Computed values

Q: What does r²SCAN+rVV10 give for the reaction Mo(cht)(CO)3 → Mo(cht)(CO)2* + CO (Mo(cht)(CO)3 = tricarbonyl(cycloheptatriene)molybdenum) on amorphous HfO2 surface with an OH density of 6.7 nm⁻² (in-plane cell area 1.19 nm²) (remark: one patch of a glass that a learned potential made)?
A: The length of the new Mo-O bond in the product is 2.24 Å.